Calculated properties

r2SCAN run on WN (space group Pm-3m), S interstitial, most stable configuration, S on the site of a displaced N atom, 4 W and 8 N neighboring S, host N left off lattice positions finished: shortest sulfur-tungsten distance = 2.25 Å, shortest sulfur-nitrogen distance = 2.92 Å, off-centre distance of sulfur from the closest ideal nitrogen site (vacated) = 0.00 Å